Computed values

Task: estimate the PBE result for Ga2Al2N3As (space group P3m1) (remark: doubtful).
Answer: density of states within about 0.4 eV of the Fermi level 0.172 states/eV per atom

Task: estimate the PBE+D3 result for a (11-20)-oriented CdHgSeTe surface (space group #160) (8.9 Å slab).
Answer: calculated band gap 0.82 eV

Q: What does PBE give for a substitutional manganese dopant in ferrite (Fe) (substitution level 1/32)?
A: The lattice constant a is 2.830 Å, the mean distance from the doped site to its 8 nearest neighbours is 2.438 Å and the change in volume per atom is -0.031 %.

Q: What does revPBE+D3(BJ) give for a (11-20)-oriented InBAs$_{2}$ surface (space group #160) (7.5 Å slab)?
A: The ionization potential is 4.51 eV.

Q: What does PBE give for a neutral interstitial copper atom in GaAl$_{2}$PAs$_{2}$ (space group #156) (24-atom host supercell) (remark: doubtful)?
A: The net spin moment of the cell is 0.222 μB and the largest spin moment on one atom is 0.014 μB.

Task: estimate the PBE result for a (11-20)-oriented PbS surface (space group #186) (8.2 Å slab).
Answer: electron affinity 3.48 eV
Experimentally, PbS (Fm-3m) has an electron affinity of 4.6 eV (300 K).

Q: What does r2SCAN give for a sheet of Hf3S4Se2 (space group Cm) (1 layer)?
A: The ionization potential is 6.17 eV.

Task: estimate the PBE+D3 result for the (110) surface of CsKF2 (space group P4/mmm) (5.8 Å film).
Answer: surface energy 0.25 J/m²

Q: What does PBE give for Hf2Ti2CN (space group Pm)?
A: The density of states within about 0.4 eV of the Fermi level is 0.567 states/eV per atom, the shear modulus (Hill average) is 107.7 GPa, the Young's modulus (Hill average) is 270.8 GPa and the Poisson's ratio (Hill average) is 0.258.

Q: What does PBEsol give for YScTa2O8 (space group P1)?
A: The mean electron effective mass is 2.04 electron masses.

Task: estimate the HSE06 result for HfTiZr2O8 (space group P-1).
Answer: calculated band gap 4.13 eV

Q: What does LDA give for a (10-10)-oriented δ′-NbN surface (space group #194) (10.1 Å slab) (remark: doubtful: it includes the strain energy of another functional's geometry)?
A: The surface energy is 2.40 J/m².

Task: estimate the PBEsol result for Si3C2 (space group Cm).
Answer: density of states within about 0.4 eV of the Fermi level 0.162 states/eV per atom

Task: estimate the PBE result for FeSi-type PtAl.
Answer: formation energy -1.02 eV per atom
In the lab, it shows a formation enthalpy of -47.95 kcal/mol (298 K).

Q: What does PBE give for CsRbO6Cl2 (space group R3m)?
A: The static dielectric constant is 5.9.

Q: What does RPBE give for a (10-10)-oriented WN surface (space group #186) (10.0 Å slab) (remark: doubtful: it includes the strain energy of another functional's geometry)?
A: The surface energy is 0.64 J/m².

Q: What does PBE0@PBE give for a 2D sheet of SbBr$_{3}$ (space group #148) (number of layers: 2)?
A: The ionization potential is 7.66 eV.

Task: estimate the r2SCAN+SOC result for a (10-11)-oriented ThCu$_{2}$ surface (space group #191) (10.1 Å slab).
Answer: work function 3.19 eV

Task: estimate the PBE result for a (0001) film of FeCo2 (about 12 Å thick ({111} on the underlying cubic axes), with Pd for the outermost Co) (remark: doubtful).
Answer: density of states within about 0.2 eV of the Fermi level 0.843 states/eV per atom and spin polarisation near the Fermi level -56.20 %

Task: estimate the HSE06@PBE result for the (11-20) surface of SbPbAsO6 (space group P312) (5.2 Å film).
Answer: calculated band gap 4.69 eV

Q: What does PBEsol give for In substituting for Cd in H2CdO2 (space group Cm) (1 in 6)?
A: The lattice constant a is 6.584 Å, the lattice constant b is 10.08 Å, the lattice constant c is 3.458 Å, the mean distance from the doped site to its 6 nearest neighbours is 2.219 Å and the change in volume per atom is 1.227 %.

Q: What does PBEsol give for KYCdAs$_{2}$ (space group #36)?
A: The density is 4.970 g/cm³, the mean distance to the nearest neighbour is 2.849 Å, the lattice constant a is 4.124 Å, the lattice constant b is 15.02 Å, the lattice constant c is 8.417 Å and the mean distance from K to its 17 nearest neighbours is 3.734 Å.

Task: estimate the HSE06 result for a (101)-oriented tetragonal PtS surface (18.1 Å slab).
Answer: electron affinity 4.72 eV

Q: What does PET-MAD-S 1.6 (machine-learned potential) give for germanium at the silicon position in fluorite-type CoSi$_{2}$ (space group #225) (substitution level 1/16)?
A: The substitution energy is 0.69 eV.

Task: estimate the r2SCAN+D3(BJ) result for scandium at the hafnium position in HfNbS$_{4}$ (space group #164) (substitution level 1/4).
Answer: lattice constant a 3.499 Å, lattice constant c 11.54 Å, mean distance from the doped site to its 6 nearest neighbours 2.526 Å and change in volume per atom -1.629 %

Q: What does PBE give for Ta$_{3}$NbP$_{4}$ (space group #5) (remark: doubtful: it includes the strain energy of another functional's geometry)?
A: The formation energy is -1.00 eV per atom.

Task: estimate the PBE result for aluminum at the silicon position (site 2 of 4) in Ni$_{3}$IrSi$_{4}$ (space group #6) (6.25% Al substitution).
Answer: density of states within about 0.4 eV of the Fermi level 0.284 states/eV per atom

Q: What does PBEsol give for a (11-20)-oriented CuPt-ordered AlGaAs$_{2}$ surface (4.0 Å slab)?
A: The ionization potential is 5.46 eV.

Q: What does PET-OMat-S (machine-learned potential) give for Sc substituting for Ti in TiNbGe4 (space group C2) (1 in 5)?
A: The substitution energy is -0.51 eV.

Q: What does PBE give for a (10-10)-oriented hexagonal close-packed Ru surface (7.1 Å slab)?
A: The mean distance to the nearest neighbour is 2.623 Å, the distance between the film's outermost nuclei is 5.233 Å and the shortest distance between two atoms is 2.622 Å.

Task: estimate the PW91 result for a (110)-oriented Ge surface (space group #206) (H-terminated 7.5 Å slab) (remark: doubtful: it includes the strain energy of another functional's geometry).
Answer: surface energy relative to the bulk and H2 molecules 0.212 J/m²

Q: What does LDA give for a (111)-oriented film of MgAg$_{3}$ (about 7 Å thick, with cadmium in place of the outermost magnesium)?
A: The work function is 4.62 eV.